Calculated properties

* MgCaSe2 in R-3m, No. 166: r2SCAN meta-GGA elastic constant C11 106 GPa, elastic constant C12 34.6 GPa, elastic constant C13 34.0 GPa, elastic constant C33 109 GPa, elastic constant C44 39.1 GPa, elastic constant C14 0.6 GPa